r²SCAN predicts that an interstitial fluorine atom in Ta5N6 [P6_3/mcm, #193] (P_HF = P_H2 = 1 bar, solid solution only, compounds not considered) (remark: not checked against measurements; the real crystal is probably full of vacancies, unlike this ideal one) has a log₁₀ c_eq (dissolved F atoms per host atom, T = 100 °C) of -38.1, a log₁₀ c_eq (dissolved F atoms per host atom, T = 400 °C) of -23.4 and a log₁₀ c_eq (dissolved F atoms per host atom, T = 800 °C) of -16.5.
r2SCAN+rVV10 on rescaled r2SCAN geometries predicts that F trapped at a vacancy in V [Im-3m] (vacancies in equilibrium, under 1 bar each of HF and H2, if no compound forms) (remark: not checked against measurements; run without spin, though r2SCAN would give the crystal moments) has a log₁₀ c_eq (dissolved F atoms per host atom, T = 100 °C) of -24.9, a log₁₀ c_eq (dissolved F atoms per host atom, T = 400 °C) of -15.5 and a log₁₀ c_eq (dissolved F atoms per host atom, T = 800 °C) of -11.1.
PBEsol on rescaled r2SCAN geometries gives F trapped at a vacancy in Au [Fm-3m] (vacancies in equilibrium, under 1 bar each of HF and H2, if no compound forms) (remark: not checked against measurements; it has a very soft mode at the vacancy, so its vibrations are rough) a log₁₀ c_eq (dissolved F atoms per host atom, T = 100 °C) of -30.8, a log₁₀ c_eq (dissolved F atoms per host atom, T = 400 °C) of -18.2 and a log₁₀ c_eq (dissolved F atoms per host atom, T = 800 °C) of -12.3.
r2SCAN+rVV10 on rescaled r2SCAN geometries predicts that an interstitial fluorine atom in zirconium boride [P6/mmm, #191] (in equilibrium with F2 at 1 bar, compound phases excluded) (remark: not checked against measurements) has a log₁₀ c_eq (dissolved F atoms per host atom, T = 100 °C) of -40.0, a log₁₀ c_eq (dissolved F atoms per host atom, T = 400 °C) of -24.4 and a log₁₀ c_eq (dissolved F atoms per host atom, T = 800 °C) of -17.1.